First-principles data

DFT (r2SCAN) predicts that Mg2STe (space group Cm) has a volume per atom of 27.8 A^3/atom. DFT (r2SCAN) predicts that Mn2Co4AlGe (space group P4/mmm) (-1.5% uniaxial strain along [001]) has a volume per atom of 11.4 A^3/atom.